Calculated properties

| Formula | System | Theory | Remark | Result |
|---|---|---|---|---|
| Si(100)-(2×1), with one OH and one H on each dimer, and every OH on the same side of the row | reaction O-H* + BCl3 → O-BCl2* + HCl (first ligand exchange), 1.18 nm² cell | RPBE//r²SCAN+rVV10 | not checked against measurements | adsorption energy prior to reaction (negative values indicate binding) 0.11 eV; reaction energy from separated reactants to separated products -0.31 eV; reaction energy from isolated reactants to adsorbed products (before desorption) 0.04 eV; energy of desorption of the volatile reaction product -0.34 eV |
| SiO2(101) (α-cristobalite) with a surface hydroxyl density of 4.9 nm⁻² in the form of single silanols | etch step (*O)3Si(OH) + SF4(g) → (*O)3SiF + SF3(OH)(g) (SF4 replacing OH), 1.63 nm² cell | rev-vdW-DF2//r²SCAN+rVV10 | not checked against measurements | pre-reaction adsorption energy, negative for a bound state -0.38 eV; reaction energy from the separated reactants to the separated products -0.49 eV; overall reaction energy at the most favorable site found, separated reactants to separated products -0.59 eV; reaction energy from the separated reactants to the adsorbed products, before desorption -0.44 eV; energy to desorb the gaseous product -0.05 eV |